First-principles data

Within DFT (r2SCAN), CuIrO4(110) surface [Cmmm, no. 65] (top layer half a layer of Cu, then O) is found to have a tensile surface stress averaged over directions of -1.6 N/m.
Within hybrid DFT (HSE06), Ca on Si's site in 3C-SiC [F-43m] (remark: further charges may be stable) is found to have a zero phonon line (hole capture at charge -1) of 1.28 eV, a relaxation energy (hole capture at charge -1) of 0.42 eV, a mean phonon energy (hole capture at charge -1) of 56 meV, a lower bound on the Huang Rhys factor (hole capture at charge -1) of 7.5, a classical barrier to nonradiative capture (hole capture at charge -1) of 0.44 eV and an emission peak if radiative (hole capture at charge -1) of 0.86 eV.
The (101) surface of Pt3Al [I4/mcm] (ending in Pt over PtAl) was studied in DFT (r2SCAN), where its outer atoms move out from slab middle (Pt) equals -0.10 Å.
A random substitutional alloy of (AsxSb1−x)2Te3 (x = 0.2335) [R-3m, no. 166] was studied in r2SCAN+rVV10, where its mean nearest neighbour distances (As–Te) equals 2.98 Å and its mean nearest neighbour distances (Sb–Te) equals 3.07 Å.
Within r2SCAN+U, Tutton's salt K2Fe(SO4)2·6H2O(010) surface (top layer O, then H) is found to have an outer atoms move out from slab middle (O) of -0.14 Å.
The neutral Zn vacancy in Ba3ZnNb2O9 [P-3m1, no. 164] (Zn-rich) was studied in DFT (r2SCAN), where its unrelaxed formation energy equals 7.83 eV and its change of net moment equals 0.0 μB.
BaSi2O5(001) surface [C2/c, no. 15] (top layer half a layer of Ba, then O) was studied in DFT (r2SCAN), where its outer atoms move out from slab middle (Ba) equals -0.21 Å.
Sb replacing Ge in Mg2GeS4 [Pnma, no. 62] was studied in DD-RSH-CAM, where its transition level above valence band (+1/0) equals 2.69 eV, its transition level below conduction band (+1/0) equals 1.57 eV, its transition level above valence band (0/-1) equals 2.84 eV and its transition level below conduction band (0/-1) equals 1.42 eV.
LaTiAsO2(112) surface [Cmcm, no. 63] (top layer O, then La) was studied in DFT (r2SCAN), where its outer atoms move out from slab middle (O) equals 0.11 Å.
Within hybrid DFT (HSE06), interstitial H in TiSn3O8 [Immm] (remark: further charges may be stable) is found to have a zero phonon line (hole capture at charge 0) of 3.18 eV, a relaxation energy (hole capture at charge 0) of 0.96 eV, a mean phonon energy (hole capture at charge 0) of 78 meV, a lower bound on the Huang Rhys factor (hole capture at charge 0) of 12.3, a classical barrier to nonradiative capture (hole capture at charge 0) of 1.30 eV and an emission peak if radiative (hole capture at charge 0) of 2.23 eV.
Within hybrid DFT (HSE06), RaGa2I6 [R3, no. 146] is found to have a calculated layer band gap of 3.69 eV.
Within hybrid DFT (HSE06), RbBaMnO4(210) surface [Pnma, no. 62] (top layer O, then O, from the bulk band edges) is found to have an ionization energy of 5.97 eV.
The (100) surface of Ba2HoInSe5 [Cmc21] (ending in half a plane of Ba2HoInSe5 over Ba2HoInSe5) was studied in r2SCAN+rVV10 (remark: 4f levels left out), where its filled surface states above valence top equals 0.26 eV and its tensile surface stress averaged over directions equals 0.3 N/m.
SrCoZn2Ga(110) surface [P4/mmm, no. 123] (top layer half a layer of Zn, then SrCoGa) was studied in DFT (r2SCAN), where its tensile surface stress averaged over directions equals 0.1 N/m.
Within hybrid DFT (HSE06), CuN3(110) surface [I41/amd, no. 141] (top layer N, then CuN, from the bulk band edges) is found to have an electron affinity of 3.31 eV.
The complex formed by the H interstitial and Hf replacing Y in C-type Y2O3 was studied in hybrid DFT (HSE06), where its metastable transition level above valence band (+2/+1) equals 4.86 eV, its metastable transition level below conduction band (+2/+1) equals 0.79 eV, its metastable transition level above valence band (+1/0) equals 1.48 eV and its metastable transition level below conduction band (+1/0) equals 4.18 eV.